* heavily rhenium-doped ZnO (P63mc, 2.78% of the zinc replaced, 1.2×10²¹ dopant atoms/cm³), periodic array of neutral dopants, at the undoped r2SCAN lattice, second-lowest competing form, site symmetry m: r2SCAN (remark: not checked against measurements) energy relative to the preferred form with site symmetry 1 0.19 eV, mean nearest-neighbor distance of Re 2.024 Å, shortest nearest-neighbor distance of Re 1.845 Å, longest nearest-neighbor distance of Re 2.106 Å, displacement of Re from the lattice site 0.56 Å, magnetic moment per dopant 1.18 μB